First-principles data

AMSET without the carriers' screening of phonons (r2SCAN's bands fitted to HSE06's, without spin-orbit coupling) predicts that chalcopyrite BeSnAs2 in I-42d (temperature: 900, bands: hse06, carriers: holes, doping: 19) has an AMSET hole drift mobility at T = 900 K of 93 cm² V⁻¹ s⁻¹, a hole drift mobility along the second-best axis at T = 900 K from AMSET of 95 cm² V⁻¹ s⁻¹, a polar optical phonon (POP) fraction of intrinsic hole scattering at 900 K of 84 %, an inverse hole lifetime due to polar phonons in the impurity-free crystal at 900 K of 45.3 per ps, a hole drift mobility μ computed using AMSET at a carrier density of 10¹⁹ cm⁻³ and 900 K of 69 cm² V⁻¹ s⁻¹ and an AMSET electrical conductivity at 900 K for a hole concentration of 10¹⁹ cm⁻³ of 110 S/cm.
r2SCAN+rVV10 gives P₄Se₅ in P2₁ a formation enthalpy of -0.06 eV/atom.
r2SCAN gives CsGaS₃ in P2₁/c a modulus of rigidity (G) of 6 GPa and a Young's modulus (Y) of 15 GPa.
r2SCAN predicts that Ni₂PdSi₄ in R3̄m has a formation enthalpy of -0.42 eV/atom.
r2SCAN predicts that the (001) face of Th₅Ge₄S in I4/m has an electron work function of 3.42 eV.
r2SCAN predicts that Sr₂BeO₃ in Cmce has a formation enthalpy of -2.97 eV/atom.
the Bethe-Salpeter equation for an X-ray absorption spectrum (on r2SCAN's bands) predicts that SrP₆N₁₂H₄ in Fmm2 (remark: at one of N's 4 sites) has a BSE absorption cross-section at the first N K-edge peak of 2.59 Mb.
r2SCAN predicts that Y₂AsO in Pmmn has a modulus of rigidity (G) of 51 GPa and a Young's modulus (Y) of 129 GPa.
r2SCAN predicts that FeB-type titanium monosilicide has an electrical resistivity of a square nanowire 8 nm wide at room temperature (r2SCAN, with any SOC correction) of 55.3 μΩ·cm, a Drude scattering time τ at room temperature of 38.9 fs, a phonon-limited resistivity at 77 K from the Ziman formula (r2SCAN, including any spin-orbit correction) of 1.56 μΩ·cm, a Drude plasma frequency calculated with r2SCAN of 2.46 eV, a r2SCAN phonon-limited temperature coefficient of resistivity α at room temperature with any correction for spin-orbit coupling of 0.421 % per K and a ratio of worst-direction to best-direction resistivity in r2SCAN, after any SOC correction of 1.05.
r2SCAN gives the (100) face of RaP₈ in P1̄ an ionization potential of 4.64 eV.
r2SCAN+rVV10 predicts that ordered MgTe₀.₂₅Se₀.₅S₀.₂₅ in P4̄m2 has a r2SCAN phonon thermal conductivity in the a direction at room temperature from Boltzmann transport theory of 11.39 W/m·K, a phonon thermal conductivity along b at room temperature from r²SCAN Boltzmann transport calculations of 11.39 W/m·K, a κ_L,c(300 K) from DFT (r2SCAN) + phonon BTE of 6.16 W/m·K, a phonon mean free path at 50% cumulative lattice thermal conductivity at room temperature (BTE, r2SCAN) of 54.8 nm, a lattice contribution to the thermal conductivity at room temperature (directional average, single isotope per element, r2SCAN + BTE) of 10.17 W/m·K and a four-phonon scattering fraction for heat-carrying modes at room temperature from the Boltzmann transport equation with r2SCAN of 12.8 %.
r2SCAN+rVV10 with the gap of HSE06, with independent particles gives AgBiOTe in P4/nmm an extinction coefficient κ of the film at a wavelength of 633 nm of 0.67 and a film refractive index at 633 nm of 4.47.